DFT results

| compound | space group | theory | result |
|---|---|---|---|
| Cu2In9Sr3 | Immm, No. 71 | DFT (r2SCAN) | orbital-resolved DOS at EF for Sr 4d (eV⁻¹ per Sr atom) 0.42; orbital-resolved DOS at EF for Cu 3d (eV⁻¹ per Cu atom) 0.073; orbital-resolved DOS at EF for In 5s (eV⁻¹ per In atom) 0.067; orbital-resolved DOS at EF for In 5p (eV⁻¹ per In atom) 0.27 |
| Ba2IrPdSr6 | Fm-3m, No. 225 | DFT (r2SCAN) | orbital-resolved DOS at EF for Ba 5d (eV⁻¹ per Ba atom) 0.80; orbital-resolved DOS at EF for Sr 4d (eV⁻¹ per Sr atom) 0.50; orbital-resolved DOS at EF for Ir 5d (eV⁻¹ per Ir atom) 0.17; orbital-resolved DOS at EF for Pd 4d (eV⁻¹ per Pd atom) 0.062 |
| Nb8V | I4/mmm | DFT (r2SCAN) | orbital-resolved DOS at EF for Nb 4d (eV⁻¹ per Nb atom) 1.05; orbital-resolved DOS at EF for V 3d (eV⁻¹ per V atom) 1.06 |
| IrNi2Sc3 | P-3m1, No. 164 | DFT (r2SCAN) | orbital-resolved DOS at EF for Sc 3d (eV⁻¹ per Sc atom) 0.42; orbital-resolved DOS at EF for Ni 3d (eV⁻¹ per Ni atom) 0.52; orbital-resolved DOS at EF for Ir 5d (eV⁻¹ per Ir atom) 0.27 |
| Ag2Ba2Sr | P4/mbm, No. 127 | DFT (r2SCAN) | orbital-resolved DOS at EF for Ba 5d (eV⁻¹ per Ba atom) 0.72; orbital-resolved DOS at EF for Sr 4d (eV⁻¹ per Sr atom) 0.73; orbital-resolved DOS at EF for Ag 4d (eV⁻¹ per Ag atom) 0.022 |
| AlGa12Zn6 | R-3, No. 148 | DFT (r2SCAN) | orbital-resolved DOS at EF for Zn 3d (eV⁻¹ per Zn atom) 0.013; orbital-resolved DOS at EF for Ga 4s (eV⁻¹ per Ga atom) 0.096; orbital-resolved DOS at EF for Ga 4p (eV⁻¹ per Ga atom) 0.30; orbital-resolved DOS at EF for Al 3p (eV⁻¹ per Al atom) 0.24 |
| La2Ni3PdP4 | P-4m2 | DFT (r2SCAN) | orbital-resolved DOS at EF for La 5d (eV⁻¹ per La atom) 0.25; orbital-resolved DOS at EF for La 4f (eV⁻¹ per La atom) 0.073; orbital-resolved DOS at EF for Ni 3d (eV⁻¹ per Ni atom) 0.48; orbital-resolved DOS at EF for Pd 4d (eV⁻¹ per Pd atom) 0.34; orbital-resolved DOS at EF for P 3p (eV⁻¹ per P atom) 0.26 |
| ZrRh6Si4 | P-6m2 | DFT (r2SCAN) | orbital-resolved DOS at EF for Zr 4d (eV⁻¹ per Zr atom) 0.57; orbital-resolved DOS at EF for Rh 4d (eV⁻¹ per Rh atom) 0.37; orbital-resolved DOS at EF for Si 3p (eV⁻¹ per Si atom) 0.14 |
| ScZr2B6 | P6/mmm | DFT (r2SCAN) | orbital-resolved DOS at EF for Sc 3d (eV⁻¹ per Sc atom) 0.36; orbital-resolved DOS at EF for Zr 4d (eV⁻¹ per Zr atom) 0.35; orbital-resolved DOS at EF for B 2p (eV⁻¹ per B atom) 0.064 |
| Hf2Sc3 | C2/c, No. 15 | DFT (r2SCAN) | orbital-resolved DOS at EF for Sc 3d (eV⁻¹ per Sc atom) 1.14; orbital-resolved DOS at EF for Hf 5d (eV⁻¹ per Hf atom) 1.15 |
| CuHf4MnP2 | Pm, No. 6 | DFT (r2SCAN) | orbital-resolved DOS at EF for Hf 5d (eV⁻¹ per Hf atom) 0.52; orbital-resolved DOS at EF for Mn 3d (eV⁻¹ per Mn atom) 0.48; orbital-resolved DOS at EF for Cu 3d (eV⁻¹ per Cu atom) 0.096; orbital-resolved DOS at EF for P 3p (eV⁻¹ per P atom) 0.065 |
| CoNiV | Cmcm, No. 63 | DFT (r2SCAN) | orbital-resolved DOS at EF for V 3d (eV⁻¹ per V atom) 0.60; orbital-resolved DOS at EF for Co 3d (eV⁻¹ per Co atom) 0.32; orbital-resolved DOS at EF for Ni 3d (eV⁻¹ per Ni atom) 0.33 |
| AlGa2Y2 | Immm, No. 71 | DFT (r2SCAN) | orbital-resolved DOS at EF for Y 4d (eV⁻¹ per Y atom) 0.91; orbital-resolved DOS at EF for Ga 4s (eV⁻¹ per Ga atom) 0.033; orbital-resolved DOS at EF for Ga 4p (eV⁻¹ per Ga atom) 0.40; orbital-resolved DOS at EF for Al 3p (eV⁻¹ per Al atom) 0.18 |
| Cu10Zn | C2/m | DFT (r2SCAN) | orbital-resolved DOS at EF for Cu 3d (eV⁻¹ per Cu atom) 0.096; orbital-resolved DOS at EF for Zn 3d (eV⁻¹ per Zn atom) 0.009 |
| Ag5Sn2Te7 | C2, No. 5 | r2SCAN+rVV10 | orbital-resolved DOS at EF for Ag 4d (eV⁻¹ per Ag atom) 0.18; orbital-resolved DOS at EF for Sn 5s (eV⁻¹ per Sn atom) 0.011; orbital-resolved DOS at EF for Sn 5p (eV⁻¹ per Sn atom) 0.042; orbital-resolved DOS at EF for Te 5s (eV⁻¹ per Te atom) 0.004; orbital-resolved DOS at EF for Te 5p (eV⁻¹ per Te atom) 0.56 |
| LaNbSi3 | P63/mmc | DFT (r2SCAN) | orbital-resolved DOS at EF for La 5d (eV⁻¹ per La atom) 0.29; orbital-resolved DOS at EF for La 4f (eV⁻¹ per La atom) 0.15; orbital-resolved DOS at EF for Nb 4d (eV⁻¹ per Nb atom) 1.20; orbital-resolved DOS at EF for Si 3p (eV⁻¹ per Si atom) 0.24 |